a 3-atom Mo cluster on bare Si(100), with buckled dimers (p(2×2)), lowest form found, unreacted with the surface; r2SCAN+rVV10 (remark: this method missed its lab check; may include a change of the surface itself; an atom lies within the surface; rests on an intact structure that is metastable against reacting with the surface); binding energy per atom against isolated adatoms (positive if bound): 0.42 eV; energy to detach one atom as an isolated adatom: 0.33 eV; energy per atom relative to the bulk metal: 1.47 eV; binding energy per atom against free atoms (positive if bound): 4.52 eV